First-principles data

crystal; case; method; remark; result
O/Rh(100) (fcc) with one O adatom per cell; surface cell area 116 Å²; r2SCAN + Boltzmann transport; this method missed its lab check; "non-specularity 1 − p of electron scattering (0 if specular) 0.580; one surface's contribution to (ρ − ρ_0)d in a thick film 3.86 μΩ cm nm; defect cross-section for diffuse scattering 19.7 Å²; Δ(ρt)/n_d with n_d in nm⁻² (clean surface as reference) 1.31 μΩ cm nm"
hcp Ru(10-10) roughened by a compact island of about half a monolayer of its own atoms; cut leaving the top layer 0.78 Å over the layer below, lateral cell area 92 Å²; PBEsol + Boltzmann transport; the same calculation in r2SCAN missed its lab check; "non-specularity 1 − p of electron scattering (0 if specular) 0.847; Δρ·d per surface, thick-film limit, averaged over current directions 5.75 μΩ cm nm; (ρ_film − ρ_0)·t/2 for a thick film with two identical surfaces, j ∥ [1-210] 7.88 μΩ cm nm; (ρ_film − ρ_0)·t/2 for a thick film with two identical surfaces, j ∥ [0001] 3.62 μΩ cm nm"
Ta/Ir(111) (fcc) with one Ta adatom per cell; surface cell area 102 Å²; r2SCAN + Boltzmann transport; this method missed its lab check; "non-specularity 1 − p of electron scattering (0 if specular) 0.726; one surface's contribution to (ρ − ρ_0)d in a thick film 4.25 μΩ cm nm; defect cross-section for diffuse scattering 22.5 Å²; Δ(ρt)/n_d with n_d in nm⁻² (clean surface as reference) 1.32 μΩ cm nm"